## Hf(HCl)(NH)Cl* on Hf/N-terminated HfN(100)
rev-vdW-DF2 results
remark: this method missed its lab check
E_form using solid Hf and HCl, NH3 and H2 gases as references: -3.68 eV

## ZrO2 on Al2O3 (both amorphous), Zr atom (bonded to 6 O at 1.98 to 2.79 Å; 2.3 Å from the defect's centre; 1.7 Å into the amorphous ZrO2 from the interface) at an O vacancy (charge +2; 1.8 Å into the amorphous ZrO2 from the interface) in a stack
r2SCAN ΔSCF on HSE06 geometries results
remark: atoms' shifts narrowly missed their lab check; one small model of the interface; includes a wider rearrangement of the stack
Zr 3d core-level shift relative to the same atom in the defect-free structure: 0.52 eV

## amorphous SnO2, reaction Sn-O + H2O → Sn-OH + H-O of one molecule with one Sn-O bond, at one 2.04 Å bond picked as typical, with the attacked Sn bonded to 7 O, and the leaving O to 3 Sn at angles of 109° and 133° to the bond, at the transition state
r2SCAN+rVV10 results
remark: a learned potential made the glass
interatomic distance from the attacked Sn center to the leaving-group O: 2.83 Å
separation between the Sn under attack and the incoming molecule's O: 2.16 Å
distance between the O of the molecule and the transferred H: 1.26 Å
distance d(O–H) between the leaving and transferred atoms: 1.10 Å

## V_Si close to the interface between nitrided SiO2 and the polar faces of 4H-SiC, 6.4 Å into the 4H-SiC from interface 2, the C face, (000-1), of 4H-SiC against nitrided SiO2, at a site bonded to 4 C, Fermi level at the VBM of 4H-SiC, against Si
HSE results
remark: one site in one model; not checked against measurements
ΔE_f, charge state -1: 9.50 eV
ΔE_f, charge state -2: 11.85 eV
ΔE_f, charge state -3: 14.56 eV
ΔE_f, charge state -4: 17.72 eV

## W(110) without adsorbates, one impact of a neutral 25 eV Kr atom, normally incident on a substrate at 0 K, aimed 0.1 Å off the outermost tungsten atom, along a line 0.10 Å from top-layer tungsten and 1.48 Å from tungsten 2.1 Å beneath the top, when the projectile experiences its largest force
r2SCAN molecular dynamics results
remark: one trajectory, not a mean
F_projectile: 66.4 eV/Å
d(projectile–nearest W): 1.66 Å
signed depth of the projectile from the uppermost host atom (positive downward): -1.55 Å
projectile kinetic energy E_k: 1.45 eV

## a shorted capacitor of polar (Pca21) HfO2 (001) between N-ended ZrN(111) electrodes, 8 cation planes thick, rock-salt ZrN strained to fit the film, abrupt single-domain model, polarization counted from cubic fluorite
LDA on r2SCAN+rVV10 geometries results
remark: the same calculation in r2SCAN+rVV10 missed its lab check; the electrode is strained by up to 6.9%; an electrode reconstructed; includes any change in the interface's bonding
n-type Schottky barrier for P away from the electrode relative to P toward it: -1.41 eV

## amorphous In-Zn mixed oxide with a molar In-to-Zn ratio of 1:3, Zn atom (bonded to 4 O; 3.97 Å from the defect) at interstitial H (charge -1; as H on metal; nearest metals Zn at 1.7 Å, In at 1.9 Å, Zn at 2.2 Å, In at 2.5 Å and Zn at 2.9 Å)
HSE06 on r2SCAN geometries results
remark: such values missed their lab check; a learned potential made the glass; usually not the lowest form at this charge
⁶⁷Zn NQCC (C_Q): 26.2 MHz

## HfZrO4 (space group Pc), O self-interstitial (O_i), total magnetization (μB): 0 for q = +2, 1 for q = +1, metastable minimum for q = +2
HSE results
remark: one charge is never the lowest (negative U); the host itself traps this carrier about as well
(+2/+1) double donor level above the valence band: 0.40 eV
(+2/+1) double donor level below the conduction band: 5.22 eV

## cubic ZrN (space group Fm-3m), freestanding [111]-oriented nanowire, 0.62 nm in diameter,, longitudinal transport at 300 K, one 20-atom Zr10N10 unit per period
RPBE on rescaled r2SCAN geometries results
remark: not checked against measurements
Sharvin conductance at a Fermi-level offset of -0.2 eV: 0.622 G₀
Sharvin conductance at a Fermi-level offset of -0.1 eV: 0.437 G₀

## hexagonal Ti3SiC2 (space group P63/mmc), V_Ti–O complex, most stable inequivalent Ti site, 3 Ti neighbours around O, a single Si moved off its own site onto an Ti site, including the vacancy formation energy, O supplied by H2O with H2 as by-product, Ti removed to elemental Ti
r2SCAN+rVV10 on rescaled r2SCAN geometries results
remark: not checked against measurements
E_sol (no ZPE): 3.30 eV
energy of solution corrected for zero-point vibrations using r2SCAN frequencies: 3.08 eV

## amorphous multicomponent oxide with In, Ga and Zn cations in a mole ratio of 2:1:2, O atom (bonded to 2 Ga and 1 Zn; 3.50 Å from the defect) at interstitial H (charge -1; as a hydroxyl; nearest metals Ga at 2.3 Å, Ga at 2.5 Å, Ga at 2.6 Å, Zn at 2.6 Å and In at 2.6 Å)
LAK on r2SCAN geometries results
remark: such values missed their lab check; a learned potential made the glass; metals trap two of the electrons, and in HSE06 such forms are almost never as stable as charge +1; includes a lasting rearrangement of the glass
¹⁷O quadrupole coupling constant (C_Q): 4.00 MHz

## the reaction SiH(CH3)3* → SiH(CH3)2* + CH3* on Mo(110) precovered with 4.5 N(CH3)2 per nm², 1.12 nm² cell
harmonic transition-state theory on rev-vdW-DF2 results
remark: this method missed its lab check on clean surfaces' barriers; the layer rearranges into a higher form than its reference, and a lower one may exist; the barrier may be too low, as DFT didn't follow the whole path; may be too fast, as any rise to the separated fragments isn't counted
log10 of the rate constant of the forward reaction in s⁻¹ at 200 °C: -7.9
log10 of the rate constant of the forward reaction in s⁻¹ at 300 °C: -4.4
log10 of the rate constant of the forward reaction in s⁻¹ at 400 °C: -2.0
log10 of the probability of reaction per impinging gas molecule at 300 °C, provided the layer does not block it: -17.5

## amorphous In2O3, O atom (bonded to 4 In; 3.36 Å from the defect) (the lower in coupling of 2 such) at an O vacancy with one H 2.1 Å away (charge -1; as H on metal; the missing O was bonded to 3 In; the metals nearest to the vacant site are In at 1.6 Å, In at 1.8 Å, In at 2.1 Å, In at 3.6 Å and In at 3.8 Å)
LAK on r2SCAN geometries results
remark: such values missed their lab check; a learned potential made the glass; it may ionize in a larger cell; metals trap two of the electrons, and in HSE06 such forms are almost never as stable as charge +1
¹⁷O quadrupole coupling constant (C_Q): -1.85 MHz

## clean β-Si3N4(0001) slab, surface Si atom (bonded to H and 3 N; 0.3 Å below the adsorbate-free surface's top heavy atom) beside reacted SiH3(NiPr2) (split into C6H14NSi (on N and Si), H (on Si) and 2 × H (on N)), at a coverage of 0.67/nm²
HSE06 ΔSCF on r2SCAN+rVV10 geometries results
remark: its lab check passed, but had no case like this; the surface is metastable, as it has a lower form; other products may be lower
Si 2p3/2 core ionization energy (relative to the vacuum level of the surface with no adsorbate, calibrated using one experimental peak): 106.91 eV
Si 2p3/2 BE shift from the substrate signal: 0.10 eV

## reaction Ir(MeCp)(cod)* → Ir(cod)* + (MeCp)* on Ir(111) precovered with 7.4 O per nm², 1.61 nm² cell, cod: 1,5-cyclooctadiene
r2SCAN+rVV10//rev-vdW-DF2 results
remark: the same calculation in rev-vdW-DF2 missed its lab check on clean surfaces' barriers; any barrier to entering the layer is left out; DFT didn't follow the whole path
E_TS relative to the gas-phase reactant: -0.02 eV

## a single Mg adatom at an A step (with a square microfacet) of Pd(111)
transition-state theory on r2SCAN+rVV10 with PBEsol's prefactor results
remark: this method missed its lab check on barriers; the slab's magnetism may be an artefact; the prefactor is assumed, and may be tenfold off
rate constant k(25 °C) per path for descent of the step by the exchange mechanism: 37000 s⁻¹
rate constant k(100 °C) per path for descent of the step by the exchange mechanism: 1.4e+06 s⁻¹
rate constant k(250 °C) per path for descent of the step by the exchange mechanism: 9.2e+07 s⁻¹
rate constant k(400 °C) per path for descent of the step by the exchange mechanism: 9.3e+08 s⁻¹